Crystal & Case & Functional & Remark & Isotropic ⁶⁹Ga hyperfine coupling a [MHz] & Axial ⁶⁹Ga hyperfine coupling b (A∥ = a + 2b) [MHz] \\
\hline
wurtzite gallium nitride & Be(Ga)–Ca(Ga) pair, charge -1, spin 1/2, about C1 symmetry, nucleus: Ga with 4 N at 1.94 to 1.96 Å, 3.25 Å from the atom with the most spin & DD-PBE0 on HSE06 geometries & the isotropic part lacks core polarization & -13.1 & 0.68 \\